First-principles data

r²SCAN predicts that CsCdTl3 (I4mm) has a formation energy of -0.10 eV per atom. HSE06 with spin-orbit coupling predicts that monoclinic Sb2Te2S (No. 6) has an E_g (HSE06+SOC) of 0.73 eV, a valence-band-edge spin splitting calculated with HSE06 of 97 meV, a HSE06 spin splitting at the conduction band minimum of 116 meV, a valley splitting energy at the top of the valence band with the HSE06 hybrid functional of 0.000 meV and a HSE06 lowest direct band gap minus fundamental band gap, both including spin–orbit coupling of 0.05 eV.